First-principles data

DFT-r2SCAN predicts that an O atom (neighbours Ga at 2.05 Å (which has 5 O), In at 2.16 Å (5 O), In at 2.21 Å (4 O), In at 2.23 Å (5 O); 2.44 Å from the defect) at an O vacancy (charge 0; the missing O was bonded to 2 In and 1 Ga; nearest metals In at 2.4 Å, In at 2.5 Å, Ga at 3.1 Å, Ga at 3.4 Å and In at 3.5 Å) in low-density a-InGaZnO₄ (ρ = 5.24 g/cm³) (remark: such values missed their lab check; a learned potential made the glass) has a C_Q (e²qQ/h) of ¹⁷O of 1.10 MHz and a η (EFG) of 0.66.
HSE06 on r2SCAN geometries predicts that an O atom (bonded to 1 In, 1 Ga and 2 Zn at 1.97 to 2.15 Å) in amorphous phase of In-Ga-Zn-O with 4:2:3 cation stoichiometry (defect-free quenched configuration #2) (remark: such values missed their lab check; a learned potential made the glass) has a C_Q (e²qQ/h) of ¹⁷O of 4.05 MHz.
LAK on r2SCAN geometries predicts that an O atom (bonded to 4 Ga; to 3 Ga without the defect; 2.97 Å from the defect) at interstitial H (charge -1; as a hydroxyl; nearest metals Ga at 2.6 Å, Ga at 2.6 Å, Ga at 2.8 Å, Ga at 2.9 Å and Ga at 3.1 Å) in non-crystalline Ga₂O₃ (remark: such values missed their lab check; a learned potential made the glass; metals trap two of the electrons, and in HSE06 such forms are almost never as stable as charge +1; includes a lasting rearrangement of the glass) has a C_Q (e²qQ/h) of ¹⁷O of 2.66 MHz.
HSE06 on r2SCAN geometries gives an O atom (bonded to 3 In and 1 Ga at 1.88 to 2.34 Å) in amorphous oxide of In and Ga in the atomic ratio 3:1 (defect-free quenched configuration #4) (remark: such values missed their lab check; a learned potential made the glass) a C_Q (e²qQ/h) of ¹⁷O of -3.02 MHz.
HSE06 on r2SCAN geometries gives an O atom (bonded to 4 In; 3.17 Å from the defect) at an O vacancy (charge +2; the missing O was bonded to 3 In; nearest metals In at 2.1 Å, In at 2.3 Å, In at 2.5 Å, In at 2.9 Å and In at 3.4 Å) in amorphous phase of In-Ga-Zn-O with 10:1:1 cation stoichiometry (remark: such values missed their lab check; a learned potential made the glass) a C_Q (e²qQ/h) of ¹⁷O of 3.79 MHz.
DFT-r2SCAN predicts that an O atom (bonded to 1 Ga and 3 Zn; 3.59 Å from the defect) at an O vacancy (charge 0; the missing O was bonded to 1 In and 2 Zn; nearest metals Zn at 1.6 Å, Zn at 1.7 Å, In at 1.9 Å, Zn at 3.0 Å and Zn at 3.0 Å) in amorphous phase of In-Ga-Zn-O with 1:3:6 cation stoichiometry (remark: such values missed their lab check; a learned potential made the glass) has a C_Q (e²qQ/h) of ¹⁷O of -2.02 MHz and a η (EFG) of 0.71.
DFT-r2SCAN gives an O atom (bonded to 3 Ga; 3.75 Å from the defect) at interstitial H (charge +1; as a hydroxyl; nearest metals Ga at 2.3 Å, Ga at 2.4 Å, Ga at 2.5 Å, Ga at 2.8 Å and Ga at 3.4 Å) in amorphous In-Ga oxide (In:Ga = 1:5) (remark: such values missed their lab check; a learned potential made the glass; includes a lasting rearrangement of the glass) a C_Q (e²qQ/h) of ¹⁷O of 6.12 MHz and a η (EFG) of 0.29.
HSE06 on r2SCAN geometries gives an O atom (bonded to 1 Ga and 3 Zn; 3.85 Å from the defect) at interstitial H (charge +1; as a hydroxyl; nearest metals Ga at 2.3 Å, Zn at 2.4 Å, Ga at 3.3 Å, Zn at 3.3 Å and Zn at 3.4 Å) in amorphous phase of In-Ga-Zn-O with 1:3:2 cation stoichiometry (remark: such values missed their lab check; a learned potential made the glass; the sign means little, as η is near 1) a C_Q (e²qQ/h) of ¹⁷O of -2.11 MHz.
HSE06 on r2SCAN geometries predicts that an O atom (bonded to 3 In at 2.05 to 2.11 Å) in non-crystalline In₂O₃ (defect-free quenched configuration #1) (remark: such values missed their lab check; a learned potential made the glass) has a C_Q (e²qQ/h) of ¹⁷O of 4.65 MHz.
DFT-r2SCAN gives an O atom (bonded to 1 In, 1 Ga and 2 Zn; 3.28 Å from the defect) at an O vacancy (charge 0; the missing O was bonded to 1 In and 2 Ga; nearest metals In at 1.5 Å, Ga at 1.7 Å, Ga at 2.8 Å, Zn at 3.2 Å and Zn at 3.3 Å) in amorphous phase of In-Ga-Zn-O with 2:1:1 cation stoichiometry (remark: such values missed their lab check; a learned potential made the glass) a C_Q (e²qQ/h) of ¹⁷O of 2.67 MHz and a η (EFG) of 0.37.
LAK on r2SCAN geometries gives an O atom (bonded to 2 In and 1 Zn at 2.03 to 2.24 Å) in amorphous phase of In-Ga-Zn-O with 3:1:2 cation stoichiometry (defect-free quenched configuration #2) (remark: such values missed their lab check; a learned potential made the glass) a C_Q (e²qQ/h) of ¹⁷O of -2.29 MHz.
LAK on r2SCAN geometries predicts that an O atom (bonded to 1 In, 1 Ga and 1 Zn; 3.26 Å from the defect) at an O vacancy holding one H (charge +1; as H on metal; the missing O was bonded to 1 In and 2 Zn; nearest metals Zn at 1.8 Å, Zn at 1.9 Å, In at 2.8 Å, Zn at 2.8 Å and Zn at 3.3 Å) in amorphous In-Ga-Zn oxide (In:Ga:Zn = 1:1:2) (remark: such values missed their lab check; a learned potential made the glass; the sign means little, as η is near 1) has a C_Q (e²qQ/h) of ¹⁷O of 2.99 MHz.